Compound	Symmetry	Method	Remark	Result
hexagonal Hf3Ti3CoSb2	P-62m	MACE-MPA-0 (machine-learned potential)	-	elastic stiffness c44 75.25 GPa; Poisson's ratio from the Hill-averaged bulk and shear moduli 0.320; longitudinal acoustic velocity (polycrystalline average) 4.590 km s⁻¹; transverse wave speed c_T in a polycrystalline solid 2.360 km s⁻¹; Θ_D (elastic) 294.4 K
tetragonal HgZnTe2	I-42d	PET-OMat-S (machine-learned potential)	-	elastic stiffness c44 24.30 GPa; Poisson's ratio from the Hill-averaged bulk and shear moduli 0.297; longitudinal acoustic velocity (polycrystalline average) 3.027 km s⁻¹; transverse wave speed c_T in a polycrystalline solid 1.627 km s⁻¹; Θ_D (elastic) 168.7 K
tetragonal LaMnRuP2	I-4m2	MACE-MPA-0 (machine-learned potential)	doubtful: it relaxed to a cell whose proportions differ from the given one's by over 8%	elastic stiffness c44 34.96 GPa; Poisson's ratio from the Hill-averaged bulk and shear moduli 0.301; longitudinal acoustic velocity (polycrystalline average) 4.517 km s⁻¹; transverse wave speed c_T in a polycrystalline solid 2.411 km s⁻¹; Θ_D (elastic) 312.8 K
tetragonal Cu2ZrF8	I422	SevenNet-l3i5 (machine-learned potential)	-	elastic stiffness c44 31.58 GPa; Poisson's ratio from the Hill-averaged bulk and shear moduli 0.263
tetragonal MgBeSe2	I-42d	SevenNet-l3i5+D3(BJ) (machine-learned potential)	-	elastic stiffness c44 35.71 GPa; Poisson's ratio from the Hill-averaged bulk and shear moduli 0.323; longitudinal acoustic velocity (polycrystalline average) 5.070 km s⁻¹; transverse wave speed c_T in a polycrystalline solid 2.593 km s⁻¹; Θ_D (elastic) 314.2 K
rhombohedral Hf6InN	R-3	PET-OMat-S (machine-learned potential)	-	elastic stiffness c44 54.08 GPa; Poisson's ratio from the Hill-averaged bulk and shear moduli 0.309; longitudinal acoustic velocity (polycrystalline average) 3.886 km s⁻¹; transverse wave speed c_T in a polycrystalline solid 2.043 km s⁻¹; Θ_D (elastic) 251.2 K
tetragonal Y2Pt4AgAl3	P-4m2	MACE-MPA-0 (machine-learned potential)	-	elastic stiffness c44 29.30 GPa; Poisson's ratio from the Hill-averaged bulk and shear moduli 0.396
tetragonal Co2Cu5	I4/mmm	MEAM (force field)	-	elastic stiffness c44 75.86 GPa; Poisson's ratio from the Hill-averaged bulk and shear moduli 0.333; longitudinal acoustic velocity (polycrystalline average) 5.077 km s⁻¹; transverse wave speed c_T in a polycrystalline solid 2.538 km s⁻¹; Θ_D (elastic) 374.1 K
EuHCl	P4/nmm	vdW-DF2	-	elastic stiffness c44 26.33 GPa; largest local magnetic moment (spin contribution) 6.651 μB; Poisson's ratio from the Hill-averaged bulk and shear moduli 0.259; longitudinal acoustic velocity (polycrystalline average) 3.776 km s⁻¹; transverse wave speed c_T in a polycrystalline solid 2.152 km s⁻¹; Θ_D (elastic) 263.0 K
tetragonal NiCu4	I4/mmm	EAM (force field)	-	elastic stiffness c44 83.40 GPa; Poisson's ratio from the Hill-averaged bulk and shear moduli 0.333; longitudinal acoustic velocity (polycrystalline average) 4.947 km s⁻¹; transverse wave speed c_T in a polycrystalline solid 2.474 km s⁻¹; Θ_D (elastic) 363.7 K
trigonal RbCdSbCl6	P312	PET-OMat-S (machine-learned potential)	-	elastic stiffness c44 5.11 GPa; Poisson's ratio from the Hill-averaged bulk and shear moduli 0.332; longitudinal acoustic velocity (polycrystalline average) 2.629 km s⁻¹; transverse wave speed c_T in a polycrystalline solid 1.317 km s⁻¹; Θ_D (elastic) 135.3 K
hexagonal ZrCuAl	P-6m2	PET-MAD-S 1.6 (machine-learned potential)	-	elastic stiffness c44 75.66 GPa; Poisson's ratio from the Hill-averaged bulk and shear moduli 0.267; longitudinal acoustic velocity (polycrystalline average) 5.554 km s⁻¹; transverse wave speed c_T in a polycrystalline solid 3.130 km s⁻¹; Θ_D (elastic) 403.8 K
IrRh2CoAl4	R-3m	SevenNet-0 (machine-learned potential)	-	elastic stiffness c44 28.28 GPa; Poisson's ratio from the Hill-averaged bulk and shear moduli 0.414; longitudinal acoustic velocity (polycrystalline average) 5.218 km s⁻¹; transverse wave speed c_T in a polycrystalline solid 1.995 km s⁻¹; Θ_D (elastic) 285.1 K
tetragonal SnGe7C2	I-4m2	r2SCAN	-	elastic stiffness c44 63.63 GPa; Poisson's ratio from the Hill-averaged bulk and shear moduli 0.251; empirical-model Hv 7.743 GPa; longitudinal acoustic velocity (polycrystalline average) 5.221 km s⁻¹; transverse wave speed c_T in a polycrystalline solid 3.012 km s⁻¹; Θ_D (elastic) 372.3 K
CaMgLaAg	P4mm	PET-MAD-S 1.6 (machine-learned potential)	-	elastic stiffness c44 24.05 GPa; Poisson's ratio from the Hill-averaged bulk and shear moduli 0.319; longitudinal acoustic velocity (polycrystalline average) 3.419 km s⁻¹; transverse wave speed c_T in a polycrystalline solid 1.764 km s⁻¹; Θ_D (elastic) 191.8 K
rhombohedral Cs3KHf4Te8	R3m	PET-OMat-S (machine-learned potential)	-	elastic stiffness c44 19.10 GPa; highest Γ-point phonon frequency of the simulation cell 165.9 cm⁻¹; formation energy referenced to the R3m phases of KHfTe2 and CsHfTe2 5.870 meV/atom; Poisson's ratio from the Hill-averaged bulk and shear moduli 0.267; longitudinal acoustic velocity (polycrystalline average) 2.854 km s⁻¹; transverse wave speed c_T in a polycrystalline solid 1.608 km s⁻¹
rhombohedral Mg4IrCu2	R-3m	MACE-MPA-0 (machine-learned potential)	-	elastic stiffness c44 31.23 GPa; Poisson's ratio from the Hill-averaged bulk and shear moduli 0.305; longitudinal acoustic velocity (polycrystalline average) 4.127 km s⁻¹; transverse wave speed c_T in a polycrystalline solid 2.186 km s⁻¹; Θ_D (elastic) 281.3 K
YScSe2	R3m	PET-OMat-S (machine-learned potential)	-	elastic stiffness c44 59.01 GPa; Poisson's ratio from the Hill-averaged bulk and shear moduli 0.267; longitudinal acoustic velocity (polycrystalline average) 5.002 km s⁻¹; transverse wave speed c_T in a polycrystalline solid 2.822 km s⁻¹; Θ_D (elastic) 331.3 K
tetragonal Rb2NiBr5	I4mm	PBEsol	-	elastic stiffness c44 6.65 GPa; largest local magnetic moment (spin contribution) 0.649 μB; Poisson's ratio from the Hill-averaged bulk and shear moduli 0.316; longitudinal acoustic velocity (polycrystalline average) 2.274 km s⁻¹; transverse wave speed c_T in a polycrystalline solid 1.179 km s⁻¹; Θ_D (elastic) 123.0 K
hexagonal BaCaAs2	P-6m2	PBEsol	-	elastic stiffness c44 28.62 GPa; Poisson's ratio from the Hill-averaged bulk and shear moduli 0.264; longitudinal acoustic velocity (polycrystalline average) 4.098 km s⁻¹; transverse wave speed c_T in a polycrystalline solid 2.321 km s⁻¹; Θ_D (elastic) 246.2 K
hexagonal Zr6GaBi2	P-62m	PET-OMat-S (machine-learned potential)	-	elastic stiffness c44 55.15 GPa; Poisson's ratio from the Hill-averaged bulk and shear moduli 0.292; longitudinal acoustic velocity (polycrystalline average) 4.446 km s⁻¹; transverse wave speed c_T in a polycrystalline solid 2.411 km s⁻¹; Θ_D (elastic) 281.5 K
tetragonal NbV5W4	P4/mmm	MACE-MPA-0 (machine-learned potential)	-	elastic stiffness c44 31.65 GPa; Poisson's ratio from the Hill-averaged bulk and shear moduli 0.398; longitudinal acoustic velocity (polycrystalline average) 5.156 km s⁻¹; transverse wave speed c_T in a polycrystalline solid 2.119 km s⁻¹; Θ_D (elastic) 290.0 K
tetragonal Cu4Zn4Al	I4/mmm	PET-MAD-S 1.6 (machine-learned potential)	-	elastic stiffness c44 57.26 GPa; Poisson's ratio from the Hill-averaged bulk and shear moduli 0.340; longitudinal acoustic velocity (polycrystalline average) 4.611 km s⁻¹; transverse wave speed c_T in a polycrystalline solid 2.269 km s⁻¹; Θ_D (elastic) 324.4 K
rhombohedral Rb3K2CuAs2	R-3m	HSE06	-	elastic stiffness c44 4.58 GPa; Poisson's ratio from the Hill-averaged bulk and shear moduli 0.296; longitudinal acoustic velocity (polycrystalline average) 2.925 km s⁻¹; transverse wave speed c_T in a polycrystalline solid 1.575 km s⁻¹; Θ_D (elastic) 162.5 K
rhombohedral Sc4Pd2AgIn	R-3m	SevenNet-l3i5 (machine-learned potential)	-	elastic stiffness c44 14.40 GPa; Poisson's ratio from the Hill-averaged bulk and shear moduli 0.404; longitudinal acoustic velocity (polycrystalline average) 4.109 km s⁻¹; transverse wave speed c_T in a polycrystalline solid 1.649 km s⁻¹; Θ_D (elastic) 205.2 K
trigonal YScCu2Ga2	P-3m1	PET-MAD-S 1.6 (machine-learned potential)	-	elastic stiffness c44 42.88 GPa; Poisson's ratio from the Hill-averaged bulk and shear moduli 0.251; longitudinal acoustic velocity (polycrystalline average) 4.952 km s⁻¹; transverse wave speed c_T in a polycrystalline solid 2.854 km s⁻¹; Θ_D (elastic) 361.6 K
tetragonal Ti4NiCu	P4/mmm	MACE-MPA-0 (machine-learned potential)	-	elastic stiffness c44 85.53 GPa; Poisson's ratio from the Hill-averaged bulk and shear moduli 0.338; longitudinal acoustic velocity (polycrystalline average) 6.155 km s⁻¹; transverse wave speed c_T in a polycrystalline solid 3.044 km s⁻¹; Θ_D (elastic) 411.8 K
tetragonal CaZnSiGeN4	I-4	PBEsol	-	elastic stiffness c44 110.1 GPa; highest Γ-point phonon frequency of the simulation cell 818.2 cm⁻¹; formation energy referenced to the I-4 phases of CaZnSi2N4 and CaZnGe2N4 13.66 meV/atom; Poisson's ratio from the Hill-averaged bulk and shear moduli 0.320; longitudinal acoustic velocity (polycrystalline average) 7.160 km s⁻¹; transverse wave speed c_T in a polycrystalline solid 3.687 km s⁻¹
Pt3Ag2	R-3m	PET-OMat-S (machine-learned potential)	-	elastic stiffness c44 32.62 GPa; Poisson's ratio from the Hill-averaged bulk and shear moduli 0.353; longitudinal acoustic velocity (polycrystalline average) 3.871 km s⁻¹; transverse wave speed c_T in a polycrystalline solid 1.844 km s⁻¹; Θ_D (elastic) 243.9 K
HfZrO	P3m1	MACE-MPA-0 (machine-learned potential)	-	elastic stiffness c44 77.68 GPa; Poisson's ratio from the Hill-averaged bulk and shear moduli 0.323; longitudinal acoustic velocity (polycrystalline average) 5.214 km s⁻¹; transverse wave speed c_T in a polycrystalline solid 2.667 km s⁻¹; Θ_D (elastic) 354.6 K
hexagonal RbK2Bi	P-6m2	PBEsol	-	elastic stiffness c44 4.34 GPa; Poisson's ratio from the Hill-averaged bulk and shear moduli 0.279; longitudinal acoustic velocity (polycrystalline average) 2.369 km s⁻¹; transverse wave speed c_T in a polycrystalline solid 1.312 km s⁻¹; Θ_D (elastic) 121.5 K
BaAu2ZnIn	I-4m2	PET-OMat-S (machine-learned potential)	-	elastic stiffness c44 19.06 GPa; Poisson's ratio from the Hill-averaged bulk and shear moduli 0.372; longitudinal acoustic velocity (polycrystalline average) 2.782 km s⁻¹; transverse wave speed c_T in a polycrystalline solid 1.256 km s⁻¹; Θ_D (elastic) 143.2 K